compound	space group	case	functional	remark	result
pristine hexagonal La2O3(0001)	-	Mo atom (in F5Mo; bonded to 5 F, and to O of the surface) of reacted MoF6 (split into F5MoO (with O from the slab, on La) and F (on La)), coverage 0.83 per nm²	r2SCAN ΔSCF on r2SCAN+rVV10 geometries	not checked against measurements; other products may be lower; a little less sure, as it converged slowly; less sure for a transition metal in a compound	shift in Mo 3d5/2 core ionisation energy relative to molybdenum attached to 6 F in MoF6 gas -5.83 eV; Mo 3d5/2 final-state shift (screening part only) vs. Mo bonded to 6 F in MoF6(g) -3.73 eV
cubic Si	#227	Rh_Si at the vacancy-type Frank partial, Burgers vector 1/3⟨111⟩, line along ⟨110⟩, fault plane (111), core structure: 5/7 ring, with every atom fourfold, one defect per 15.4 Å of line	HSE06 on r2SCAN geometries	not checked against measurements	stable q (core site, E_F − E_V = E_g/2) 0.00 e; lowest-formation-energy charge state in the bulk crystal, E_F at midgap 1 e; ε(+1/0) − E_VBM,bulk at the core 0.35 eV; ε(0/-1) − E_VBM,bulk at the core 0.74 eV; charge transition level ε(+1/0) in the bulk, relative to the VBM 0.59 eV; charge transition level ε(0/-1) in the bulk, relative to the VBM 0.88 eV
rutile SnO2	-	H–Zn complex (H_i–Zn_Sn), charge -1, C1 symmetry, local vibrational mode: the 2nd highest of 2, a bend or wag of H across its bond to O	HSE06 at r2SCAN's lattice	-	harmonic frequency 1128 1/cm
gas-phase oxidative addition Mo(EtCp)2 + H2 → MoH2(EtCp)2	-	-	PW6B95-D3(BJ)//ωB97X-D3(BJ)	the same calculation in ωB97M-V missed its lab check on activation energies	Δ‡H at 298 K (triplet PES, referenced to separated reactants) 75.7 kJ/mol
the aqueous cleavage of the Si-Si bond of SiH(SiH3)2-SiH3 (a cluster model of silicon) by F⁻	-	4 further explicit waters, etchant at 1 mol/L, associative path	ωB97M-V/C-PCM//B3LYP-D4	this method missed its lab check	activation free energy at 25 °C (largest rise from the reactants or any earlier minimum) 103.7 kJ/mol; log10 of the per-bond transition state theory rate in s⁻¹ at 25 °C in 1 M etchant -5.4
H transfer from HCOOH* to hfac* to form Hhfac* and HCOO* on the Ir(100) surface	-	Hhfac: hexafluoroacetylacetone (enol), hfac: hexafluoroacetylacetonate	harmonic transition-state theory on RPBE//rev-vdW-DF2	-	log10(k_f/s⁻¹) at 200 °C, per site at unit coverages 8.2; log10(k_f/s⁻¹) at 300 °C, per site at unit coverages 8.9; log10(k_f/s⁻¹) at 400 °C, per site at unit coverages 9.3; log10 of the reverse reaction rate per site in s⁻¹ at unit coverages and 300 °C 6.4
fluorinated monoclinic HfO2(001), with 7.6 bridging F per nm²	-	O atom (bonded to C) of intact adsorbed CO, coverage 0.95 per nm²	r2SCAN ΔSCF on r2SCAN+rVV10 geometries	its lab check passed, but had no case like this; one of several forms of this termination; the surface is metastable, as it has a lower form; less sure, as electrons probably drifted into a level that the hole pulls down	O 1s BE (vs. E_vac of the adsorbate-free surface, one-point calibration to experiment) 541.51 eV; XPS chemical shift of O 1s from the substrate component 5.08 eV; O 1s final-state shift vs. the substrate line 1.75 eV
the reaction Pt(acac)2(g) + 3/4 CH3CH(CH3)OH(g) → Pt(s) + 7/4 Hacac(g) + 3/4 CH3C(CH3)O(g) + 3/8 C2H4(g) + 1/2 CO(g)	-	Hacac: acetylacetone (enol), acac: acetylacetonate	rev-vdW-DF2	this method missed its lab check, putting depositions too far uphill	electronic energy of reaction -0.17 eV; ΔG_rxn (200 °C, each gas at 1 bar) -1.77 eV; ΔG_rxn (300 °C, each gas at 1 bar) -2.06 eV; ΔG_rxn (400 °C, each gas at 1 bar) -2.35 eV
alpha-Al2O3	-	La–C complex (La_Al–C_Al), charge -1, C1 symmetry	DFT-r2SCAN	-	average C–O bond length over 2 bonds to the defect C 1.355 Å; net spin magnetic moment 0 μB
O vacancy plus H close to the interface between Al2O3 and the (0001) face of GaN	-	2.7 Å into the amorphous Al2O3 from interface 1, the Ga face, (0001), of GaN against Al2O3	HISS	one site in one model; includes a wider rearrangement of the stack; the same calculation in HSE06 missed its lab check	+1/-1 CTL relative to the GaN VBM 3.98 eV
Si-O acid hydrolysis step in wet etching of Al silicate with aqueous H3O⁺ (cluster model SiF3-OAl(OH)2(H2O))	-	3 further explicit waters, etchant at 1 mol/L, associative path	LC-ωPBE-D3(BJ)/SMD//B3LYP-D4	this method missed its lab check; includes the metal's uptake of water; the metal may hold too few waters; forms with a further bridge, which can be much lower, were left out	Gibbs energy change ΔG for forming the prereaction complex from the separated reactants at 25 °C -22.3 kJ/mol; G(TS1) − G(separated reactants) for Si–O bond formation with H transfer at 25 °C -6.3 kJ/mol; free-energy difference at 25 °C (first intermediate, an adduct, minus separated reactants) -19.8 kJ/mol; Gibbs free energy of TS2 (2 H transfers) relative to the separated reactants at 25 °C 8.3 kJ/mol; relative Gibbs energy of the adduct INT2 (25 °C, separated reactants as zero) -8.3 kJ/mol; Gibbs energy of the third activated complex (breaking of the Si-O bond and transfer of H) minus that of the separated reactants at 25 °C 21.2 kJ/mol
the reaction CH3CHCHC* → CH2CHCHC* + H* on Al/Cu-terminated η2-CuAl(001) (axes b < c < a)	-	-	harmonic transition-state theory on rev-vdW-DF2	this method missed its lab check on barriers	log10 k_fwd (s⁻¹) at 200 °C 3.1; log10 k_fwd (s⁻¹) at 300 °C 4.8; log10 k_fwd (s⁻¹) at 400 °C 6.0; log10 of the reverse reaction rate per site in s⁻¹ at unit coverages and 300 °C 4.0
wurtzite ZnO	-	S–Cu complex (S_O–Cu_Zn), charge +2, spin 1/2, about C1 symmetry, nucleus: Cu with 2 O at 1.82 Å, 1 S at 2.18 Å and 2 Zn at 2.59 to 2.72 Å, part of the defect and with the most spin	PBEsol on HSE06 geometries	-	atomic spin population (Voronoi partitioning) 0.373 electrons
1.5×10²¹ cm⁻³ Tl-doped Si3Ge (P-4m2 host, Ge-site dopant fraction 12.5%)	-	ordered alloy, periodic array of neutral dopants, at the undoped r2SCAN lattice, no spin-orbit coupling	HSE06 on r2SCAN geometries	not checked against measurements; the band is ill-defined at some k-points; the mass is rough, as the band is strongly mixed	folding-corrected band slope dE/dk at the Fermi surface relative to the undoped band's 0.99
second transition state in the aqueous cleavage of the Mo-N bond of MoO2(OH)-NHMoO2OH (a cluster model of the oxidised surface of a nitride of Mo) by HF with H3O⁺	-	3 further explicit waters, etchant at 1 mol/L, its parts already together, a path on which the metal first binds the new group; at this point: Mo-N breaks	B3LYP-D4/C-PCM	-	distance between the central Mo and the leaving N 2.934 Å; magnitude of the imaginary vibrational frequency 64 1/cm
C-doped AlSb (F-43m, 6.25% of Sb sites substituted, 1.1×10²¹ cm⁻³)	-	periodic array of neutral dopants, at the undoped r2SCAN+rVV10 lattice, no spin-orbit coupling	DFT-r2SCAN	not checked against measurements	distance of E_F below the VB edge 0.212 eV; height of the conduction-band minimum (CBM) above the Fermi energy 1.564 eV
amorphous In-Ga-Zn oxide (In:Ga:Zn = 1:3:2)	-	O atom (bonded to 2 In and 1 Ga; 2.88 Å from the defect) at an O vacancy holding one H (charge -1; as H on metal; the missing O was bonded to 2 In, 1 Ga and 1 Zn; nearest metals Ga at 2.1 Å, In at 2.2 Å, Zn at 2.2 Å, In at 2.4 Å and Zn at 3.2 Å)	DFT-r2SCAN	not checked against measurements; a learned potential made the glass; it may ionize in a larger cell; metals trap two of the electrons, and in HSE06 such forms are almost never as stable as charge +1; without the cell's charged background, about 0.2 eV higher per unit of positive charge; with the core hole its sign may differ	initial-state O 1s core-level binding energy shift relative to the O average in the defect-free film 0.07 eV; initial-state oxygen 1s core-electron binding energy minus that of the same atom without the defect 0.04 eV
amorphous Ga-Zn oxide (Ga:Zn = 1:1)	-	O atom (of a hydroxyl; neighbours Ga at 1.86 Å (which has 4 O), Zn at 2.02 Å (4 O); H at 0.986 Å; 0.99 Å from the defect) at interstitial H (charge +1; as a hydroxyl; nearest metals Ga at 2.3 Å, Ga at 2.3 Å, Zn at 2.4 Å, Ga at 2.7 Å and Zn at 3.0 Å)	r2SCAN with a full core hole	such values missed their lab check; a learned potential made the glass; includes a lasting rearrangement of the glass	O K-edge absorption onset shift relative to the same atom without the defect 1.12 eV; O K-edge XANES centroid shift (same atom, with defect minus without) 0.84 eV
reaction Ru(C6H6)(chd)* → Ru(chd)* + C6H6* on Ru(10-15) precovered with 5.9 NH per nm²	-	1.69 nm² cell, chd: 1,3-cyclohexadiene	optB88-vdW//rev-vdW-DF2	the same calculation in rev-vdW-DF2 missed its lab check on clean surfaces' barriers; the layer rearranges into a higher form than its reference, and a lower one may exist; the search may have missed a lower arrangement of the layer	E_TS − E_IS, with the adsorbed reactant as initial state 0.55 eV; TS energy vs. gas-phase reactant -1.56 eV
amorphous indium zinc oxide with an atomic In:Zn ratio of 1:2	-	O atom (bonded to 3 In and 1 Zn at 2.02 to 2.30 Å), defect-free, quenched sample 3	r2SCAN with semicore states	such values missed their lab check; a learned potential made the glass	oxygen-17 quadrupolar coupling C_Q 2.98 MHz
protolytic elimination of HCl from WCl5 + HBr to form WBrCl4 in the gas phase	-	-	transition-state theory with Eckart tunneling on PW6B95-D3(BJ)//ωB97X-D3(BJ)	the same calculation in ωB97M-V missed its lab check on rates; strong spin-orbit coupling is left out	common logarithm of the high-pressure limiting rate coefficient in cm³ molecule⁻¹ s⁻¹ at 100 °C -14.5; common logarithm of the high-pressure limiting rate coefficient in cm³ molecule⁻¹ s⁻¹ at 200 °C -14.2; common logarithm of the high-pressure limiting rate coefficient in cm³ molecule⁻¹ s⁻¹ at 300 °C -14.0; common logarithm of the high-pressure limiting rate coefficient in cm³ molecule⁻¹ s⁻¹ at 400 °C -13.8
uncovered, distorted (100) face of TaN in its cubic phase	-	C atom (bonded to 2 H, O and C; one of 4 alike) of intact adsorbed Si(OEt)4, coverage 0.65 per nm²	RPBE ΔSCF on r2SCAN+rVV10 geometries	its lab check passed, but had no case like this; the thin slab distorts; the surface is metastable, as it has a lower form; the slab is probably too thin, so it may be 0.4 eV off; the hole is probably overscreened in this small cell	C 1s BE (vs. E_F, one-point calibration to experiment) 287.33 eV
hydrolysis of the Zr–O bond in the ZrO2 cluster model Zr(OH)3-OZr(OH)3 by H2O in aqueous solution	-	2 further explicit waters, in pure water, hydrolysis	LC-ωPBE-D3(BJ)/SMD//B3LYP-D4	this method missed its lab check; rough, as its top isn't a saddle; the metal has fewer neighbors than in many solids, so may react far more easily than its film; the metal may hold too few waters; ωB97M-V's barriers on metals are below measured ones; forms with a further bridge, which can be much lower, were left out	activation free energy at 25 °C (largest rise from the reactants or any earlier minimum) 48.5 kJ/mol; log10 of the reaction rate per bond in 1/s from the Eyring equation for pure water at 25 °C 4.3
aqueous species Co(C2H7NO)2(H2O)2³⁺	-	octahedral, singlet, ligand bound by 2 alcohol OH and 2 amine N, protonated at coordinated alcohol O ×2; ligand, in any protonation state: ethanolamine	B3LYP-D4/C-PCM with no outer waters	-	O–H bond length of the H with the most positive partial charge 0.975 Å; zero-point energy correction 684.9 kJ/mol; coordination number of Co 6
monoclinic ZrO2	#14	N–Al complex (N_O–Al_Zr), charge +3, spin 1/2, on the O site with 3 Zr at a mean 2.09 Å, about C1 symmetry, nucleus: Zr with 7 O at 2.03 to 2.40 Å, 3.38 Å from the atom with the most spin	r2SCAN on HSE06 geometries	the isotropic part lacks core polarization; in a test radical the isotropic part was over 25% off the all-electron value	⁹¹Zr anisotropic hyperfine coupling constant b (A∥ = a + 2b) -1.10 MHz
CoCp(CO)2 adsorbed on Si-terminated CoSi2(111) precovered with 6.1 Co per nm²	-	1.49 nm² cell	rev-vdW-DF2	this method missed its lab check on clean surfaces; an adsorbed state may be short-lived; it may split as it lands	E_ads (negative if bound) -3.13 eV; E_ads − E_ads(clean surface), positive if weaker -1.81 eV
cubic NiAl	#221	random substitution of aluminum by magnesium, 11.8 per 100 lattice sites, or 24% of the Al sites	DFT-PBEsol	-	mass density 5.84 g/cc; relative volume difference from the pristine crystal with the same number of sites (uncertain by 0.5 percentage points or more) 3.7 %
zinc-blende GaAs	F-43m	C on As's site next to Ga on As's site, charge 0, spin 1/2, about Cs symmetry, nucleus: Ga with 1 Ga at 2.38 Å and 3 As at 2.45 to 2.47 Å, 2.38 Å from the atom with the most spin	DD-PBE0 on HSE06 geometries	probably depends on the cell's size	atomic spin population (Voronoi partitioning) 0.001 electrons
Al2O3 on the As-terminated In0.5Ga0.5As(001) surface	-	As atom (bonded to 1 Ga at 2.42 Å, 1 Al at 2.47 Å and 1 In at 2.66 Å; 5.5 Å from the defect's centre; 1.0 Å into the In0.5Ga0.5As from the interface) at a regular As-As bond with added 2 H (charge 0; 1.2 Å into the In0.5Ga0.5As from the interface) in a stack	PBEsol ΔSCF on HSE06 geometries	atoms' shifts narrowly missed their lab check; one small model of the interface; the alloy is an ordered stand-in; atoms move off their sites	ΔE_B(As 3d) relative to the same atom in the defect-free system 0.21 eV; As 3d binding-energy shift excluding final-state screening, vs. the same atom with no defect 0.13 eV; screening part of the defect-induced As 3d core-level shift (same atom, with vs. without the defect) 0.08 eV
cubic Mg3CdTe4	#215	Pb atom occupying a Mg lattice site (Pb_Mg), an ordered alloy	DD-RSH-CAM	spin-orbit coupling matters here, and is left out	transition level ε(2+/1+) measured from the VBM 0.63 eV; transition level ε(2+/1+) measured down from the CBM 2.72 eV; transition level ε(1+/0) measured from the VBM 1.14 eV; transition level ε(1+/0) measured down from the CBM 2.21 eV
amorphous indium gallium oxide with an atomic In:Ga ratio of 2:1	-	Ga atom (bonded to 4 O; 3.46 Å from the defect) at an O vacancy holding two H (charge +2; as one H on metal and a hydroxyl; the missing O was bonded to 1 In and 2 Ga; nearest metals Ga at 2.0 Å, Ga at 2.1 Å, In at 2.4 Å, In at 3.0 Å and Ga at 3.7 Å)	DFT-r2SCAN	such values missed their lab check; a learned potential made the glass	quadrupole interaction constant C_Q of the ⁷¹Ga nucleus -17.6 MHz; EFG asymmetry parameter η 0.86
6L WSe2 (AbA/CaC/AbA/BcB/CaC/AbA)	-	sites lettered from the bottom, anions in capitals	optB86b-vdW	not checked against measurements	in-plane lattice parameter a constrained to the monolayer value 3.297 Å; potential step ΔV (upper minus lower vacuum) -152.1 mV; 2D polarization P_z (+z upward, normal to the layers) -1.347 pC/m